Calculated properties

Task: estimate the PBEsol result for the (010) surface of CoTiSi (space group P2₁/m) (7.3 Å thick film).
Answer: E_vac − EF 4.55 eV

Task: estimate the GAM result for the (101) surface of CoHfGe₂ (space group P4/nmm) (10.4 Å thick film).
Answer: E_vac − EF 4.50 eV

Q: What does optB88-vdW give for the (001) surface of Ni₂Fe₃Mn (space group C2/m) (5.2 Å thick film)?
A: The E_vac − EF is 4.44 eV.

Q: What does r2SCAN+D3(BJ)-ATM give for the (110) surface of Mo₃Nb₅ (space group P4/mmm) (11.3 Å thick film)?
A: The E_vac − EF is 4.52 eV.

Task: estimate the HISS result for a (0001) film of Pb₃Ba (t ≈ 14 Å, outermost Pb atoms replaced with Sb).
Answer: E_vac − EF 3.49 eV

Task: estimate the vdW-DF3-opt2 result for a (110) film of Au₅La₄Ca (slab thickness ca. 10 Å, Miller indices {110} in the underlying cubic lattice, Y substitution at the outermost Ca positions).
Answer: E_vac − EF 3.18 eV

Task: estimate the PBEsol result for the (100) surface of AlPt₅ (space group C2/m) (22.9 Å thick film).
Answer: E_vac − EF 5.43 eV

Q: What does SCAN+rVV10 give for the (101̄0) surface of Sn₂Pd₆Sc (space group P6̄2m) (12.9 Å thick film)?
A: The E_vac − EF is 4.76 eV.

Q: What does r2SCAN+SOC give for the (101̄0) surface of AlPt₂Y₃Mg₃ (space group P6̄2m) (6.4 Å thick film)?
A: The E_vac − EF is 3.04 eV.

Q: What does PBEsol give for the (010) surface of MnP-type vanadium monosulfide (6.3 Å thick film)?
A: The E_vac − EF is 4.52 eV.

Task: estimate the HSE06 result for the (001) surface of RuPd2NiGe2 (space group P42/nmc) (19.1 Å film).
Answer: E_vac − EF 4.62 eV

Q: What does PBEsol give for the (100) surface of NbHf₃CN₂ (space group I4mm) (4.5 Å thick film)?
A: The E_vac − EF is 2.96 eV.

Q: What does PBEsol give for the (101) surface of Ta₂La₃N₆ (space group I4/mmm) (7.9 Å thick film)?
A: The E_vac − EF is 2.56 eV.

Q: What does PBEsol give for the (111) surface of CmPd₃ (space group Pm3̄m) (4.7 Å thick film) (remark: not the ground state)?
A: The E_vac − EF is 4.01 eV.

Task: estimate the HISS result for a (0001) film of Fe7Ni2 (about 7 Å thick ({111} on the underlying cubic axes)) (remark: doubtful).
Answer: E_vac − EF 3.83 eV

Q: What does mTASK give for the (100) surface of FeRuLaP₂ (space group I4̄m2) (9.8 Å thick film)?
A: The E_vac − EF is 3.67 eV.